DFT results

| Compound | Space group | System | Functional | Remark | D_SS [MHz] | Magnitude of the zero-field splitting parameter E (spin-spin contribution only) [MHz] |
|---|---|---|---|---|---|---|
| alpha-quartz SiO2 | P3221 | vacancy of Si next to interstitial H, charge +1, spin 1, about C1 symmetry | DD-PBE0 on HSE06 geometries | such values missed their lab check; not corrected for spin contamination; values under 150 MHz may be the supercell's | 63209 | 46 |